First-principles data

At the PBEsol on r2SCAN+rVV10 geometries level, a freestanding Hf₀.₅Zr₀.₅O₂ membrane with (101) faces and 6 cation layers, derived from the polar oIII polymorph (Pca2_1) (polar axis along c, alternating Hf and Zr planes, clean surfaces) (remark: not checked against measurements) shows a parent-crystal ΔE vs. bulk monoclinic (P21/c) of 55.2 meV per cation and a vacuum level difference between the polar faces (positive minus negative) of -0.80 eV.
According to LDA on r2SCAN+rVV10 geometries, a free-standing (010) film of 6 cation layers cut from polar orthorhombic (Pca21) ZrO2 (polar axis c, with 2 × (O replaced by 2 F) on each face per 27 Å² cell) (remark: not checked against measurements) has a parent-crystal ΔE vs. bulk monoclinic (P21/c) of 40.1 meV per cation.
At the r2SCAN+rVV10 level, a vacuum-separated HfO₂ (112) slab containing 10 cation planes and constructed from the tetragonal structure (space group P42/nmc) (indexed with a = 3.6 Å, b = 3.6 Å, c = 5.2 Å, no adsorbates) (remark: not checked against measurements) shows a parent-crystal ΔE vs. bulk monoclinic (P21/c) of 127.8 meV per cation.